Calculated properties

1. FeGa3 [P42/mnm], S substituting for Ga (3-fold site), 1 in 24: r2SCAN (remark: doubtful) net spin moment of the cell 1 μB, largest spin moment on one atom 0.856 μB
2. D03-ordered Fe₃Al, neutral Al antisite on the Fe site (Al_Fe) (next to 8 Fe), 32-site supercell: HSE06 net spin moment of the cell 61.5 μB, largest spin moment on one atom 2.970 μB
3. CrAsSe [P213], neutral H interstitial, 24-atom cell: PBEsol net spin moment of the cell 23 μB
4. Cu2 S5 Sr2 U1 [C2/m], neutral Sr monovacancy (V_Sr), 30-site supercell: r2SCAN net spin moment of the cell 4.011 μB, largest spin moment on one atom 1.647 μB
5. Co2 O4 Zn1 [Fd-3m], neutral Zn antisite on the Co site (Zn_Co), 28-site supercell: SCAN+rVV10 net spin moment of the cell 1 μB, largest spin moment on one atom 0.179 μB
6. Fe1 Ge3 Mn2 [Cmmm], neutral Ge monovacancy (V_Ge) (site 1 of 2), 36-site supercell: PBEsol (remark: doubtful) net spin moment of the cell 34.22 μB
7. F6 Fr2 Na1 Tl1 [Fm-3m], neutral Fr monovacancy (V_Fr), 40-site supercell: r2SCAN net spin moment of the cell 1 μB
8. Cl1 I2 Li3 [Imm2], neutral Cl monovacancy (V_Cl), 30-site supercell: AM05 net spin moment of the cell 1 μB, largest spin moment on one atom 0.034 μB
9. Au1 Br6 Cs2 Mn1 [I4/mmm], neutral Au antisite on the Cs site (Au_Cs), 30-site supercell: r2SCAN+rVV10 net spin moment of the cell 12 μB, largest spin moment on one atom 4.010 μB
10. Cd1 Hg2 Se1 Te2 [I-4m2], Sb replacing Te (Sb_Te), substitution level 1/10: PBEsol (remark: doubtful) net spin moment of the cell 0.356 μB, largest spin moment on one atom 0.047 μB
11. Ba1 Ca1 Fe1 O6 Sr1 [F-43m], neutral interstitial H (Hᵢ), 30-site supercell: HSE06 net spin moment of the cell 11 μB, largest spin moment on one atom 2.701 μB
12. ilmenite-type CaSnO₃, Fe replacing Sn (Fe_Sn), substitution level 1/8: mBEEF net spin moment of the cell 2 μB, largest spin moment on one atom 1.807 μB
13. Mg3ZnO4 [C2/c], neutral Mg vacancy (site 1 of 2), 32-atom cell: r2SCAN net spin moment of the cell 1.998 μB, largest spin moment on one atom 0.226 μB
14. zinc-blende ZnS [F-43m], As substituting for Zn, 1 in 27: PBEsol+SOC (remark: doubtful: the moment doesn't fit the electron count, so bands are partly filled on this k-mesh) net spin moment of the cell 0.725 μB, largest spin moment on one atom 0.193 μB, largest orbital moment on one atom, in size 0.009 μB
15. Cs1 Rb1 Se1 Te1 [P3m1], As replacing Te (As_Te), substitution level 1/9: PBEsol (remark: doubtful: the moment doesn't fit the electron count, so bands are partly filled on this k-mesh) net spin moment of the cell 1.192 μB, largest spin moment on one atom 0.360 μB
16. Br2 Li1 Rb1 [P4/nmm], Te replacing Br (Te_Br) (6-fold site), substitution level 1/16: r2SCAN net spin moment of the cell 1 μB, largest spin moment on one atom 0.502 μB
17. Bi1 Ga1 O3 [Cm], neutral Bi monovacancy (V_Bi), 30-site supercell: r2SCAN+D3(BJ)-ATM net spin moment of the cell 1 μB, largest spin moment on one atom 0.226 μB
18. Rb5SrK2Zn4Ge4 [P1], close pair: PBEsol+D3(BJ) (remark: doubtful) net spin moment of the cell 0.000 μB
19. Ba1 Cu3 O4 [Cmmm], In replacing Cu (In_Cu) (site 2 of 2), substitution level 1/12: r2SCAN (remark: doubtful: the moment doesn't fit the electron count, so bands are partly filled on this k-mesh) net spin moment of the cell 3.698 μB, largest spin moment on one atom 0.554 μB
20. Cr2 Ge1 O6 Zn1 [R3], Sn replacing Ge (Sn_Ge), substitution level 1/4: r2SCAN net spin moment of the cell 24 μB, largest spin moment on one atom 2.601 μB
21. Cl2 H2 Mg1 O1 [Pnma], Se replacing Cl (Se_Cl) (4-fold site), doped with 6.25% selenium: PBEsol net spin moment of the cell 1.001 μB, largest spin moment on one atom 0.482 μB
22. Zr3S4Se2 [P-3m1], neutral S vacancy (site 1 of 2), 36-atom cell: rVV10 (remark: doubtful: the moment doesn't fit the electron count, so bands are partly filled on this k-mesh) net spin moment of the cell 1.847 μB, largest spin moment on one atom 0.234 μB
23. VCoSi [R-3m], neutral H interstitial, 24-atom cell: r2SCAN+rVV10 net spin moment of the cell 1 μB, largest spin moment on one atom 0.797 μB
24. SrAl2S4 [Cccm], Sn substituting for Al, 1 in 12: AM05 net spin moment of the cell 1 μB, largest spin moment on one atom 0.245 μB